Simulation summary

Q: What does DFT-PBE give for the fcc Cu(110) surface (film 5.0 angstroms in thickness)?
A: The work function φ is 4.47 eV.
As measured, it has a work function of 4.5 eV (single crystal, (110) face, angle-resolved photoemission).

Task: estimate the DFT-PBEsol result for a (110)-oriented slab of PdAl (≈9 Å thick, Al → Ti substitution at the outermost Al sites).
Answer: work function φ 4.14 eV

Q: What does DFT-PBEsol give for the monoclinic VMoGe4(010) surface (space group P2_1/m) (film 6.9 angstroms in thickness)?
A: The work function φ is 4.61 eV.

Task: estimate the DFT (LDA) result for Cl replacing Te (Cl_{Te}) (site 3 of 3) in a sheet of Sb4Se3Te3 (on 1 of 6 sublattice sites) (remark: doubtful).
Answer: work function φ 4.39 eV

Q: What does DFT-PBE give for the monoclinic Pd2GeSi(001) surface (space group P2_1) (film 5.4 angstroms in thickness) (remark: doubtful)?
A: The work function φ is 4.39 eV.

Task: estimate the DFT-r2SCAN result for the monoclinic Cu2Al3(010) surface (space group C2/m) (film 17.5 angstroms in thickness).
Answer: work function φ 4.15 eV

Task: estimate the DFT-PBE result for the hexagonal SiC(11-20) surface (space group P6_3/mmc) (film 5.7 angstroms in thickness).
Answer: work function φ 6.16 eV
As measured, SiC (4H, P63mc) has a work function of 4.5 eV.

Q: What does DFT (LDA) give for the rhombohedral PtCu4(10-11) surface (space group R-3m) (film 4.5 angstroms in thickness)?
A: The work function φ is 5.11 eV.

Task: estimate the DFT-PBEsol result for the tetragonal TaNb4N5(001) surface (space group I4/m) (film 6.5 angstroms in thickness).
Answer: work function φ 3.29 eV

Task: estimate the DFT-PBEsol result for the (001) surface of eta-AuSn4 (space group Ccce) (9.8 Å film).
Answer: work function φ 4.38 eV

Q: What does DFT-PBE give for the orthorhombic Hf4CN(010) surface (space group Cmmm) (film 15.2 angstroms in thickness)?
A: The work function φ is 3.46 eV.

Task: estimate the DFT-PBE result for the MnP-type NiGe(010) surface (film 7.0 angstroms in thickness).
Answer: work function φ 4.53 eV

Q: What does DFT-PBEsol give for the B20 AuBe(001) surface (film 7.0 angstroms in thickness)?
A: The work function φ is 4.94 eV.

Task: estimate the DFT-PBEsol result for a (001) film of ScSb (about 12 Å thick, with Lu for the outermost Sc).
Answer: work function φ 4.12 eV

Task: estimate the DFT-PBEsol result for the hexagonal CaAgAs(11-20) surface (space group P6_3/mmc) (film 11.1 angstroms in thickness) (remark: doubtful).
Answer: work function φ 4.08 eV

Q: What does DFT-PBEsol give for the (100) surface of NiAgIn4 (space group I422) (10.0 Å film)?
A: The work function φ is 3.93 eV.